Computed values

DFT-r2SCAN predicts that CuF2Sr2Te2 [P-4m2] has a mean atomic volume of 23.2 Å³/atom.

DFT-r2SCAN predicts that FePt2Ta [P4/mmm] has a mean atomic volume of 14.8 Å³/atom.

DFT-r2SCAN gives Al2Au2Y [I4/mmm] a mean atomic volume of 19.6 Å³/atom.

DFT-r2SCAN predicts that LuSiTi [P4/nmm] has a mean atomic volume of 19.4 Å³/atom.